{"formula": "a-In–Ga–Zn–O with cation ratio In:Ga:Zn = 1:3:2", "case": "O atom (bonded to 2 Ga and 1 Zn; 2.61 Å from the defect) at interstitial H (charge -1; as a hydroxyl; nearest metals Zn at 2.6 Å, In at 2.6 Å, In at 2.7 Å, Ga at 3.0 Å and Ga at 3.1 Å)", "xc": "r²SCAN", "remark": "not checked against measurements; a learned potential made the glass; metals trap two of the electrons, and in HSE06 such forms are almost never as stable as charge +1; without the cell's charged background, about 0.2 eV higher per unit of positive charge; with the core hole its sign may differ", "initial-state O 1s core-level shift (CLS) from the mean O binding energy in the defect-free film [eV]": -0.10, "defect-induced initial-state shift in the O 1s binding energy of the same atom [eV]": 0.07}